First-principles data

amorphous InGaZnO4 with 6.9 OH groups/nm², surface O atom (bonded to Zn, and to Mo of the adsorbate; 0.2 Å below the adsorbate-free surface's top heavy atom) beside intact adsorbed MoF6, θ = 0.86 nm⁻²
functional: r2SCAN+rVV10
remark: one small patch, and a learned potential made the glass; the surface is metastable, as it has a lower form; at best metastable, as a reacted form is lower; a bond of the surface opens
bond length O-Zn: 2.05 Å
bond length O-Mo (to the adsorbate): 1.75 Å